First-principles data

We ran r2SCAN+rVV10 on a neutral Pd vacancy in K2PdC2 [P-3m1] (30-atom cell, from the pure elements) and found that its defect formation enthalpy ΔHf is 1.47 eV.